Q: What does r²SCAN+rVV10 give for Hg₂In₂Se₃ (R-3m)?
A: The calculated band gap is 0.00 eV.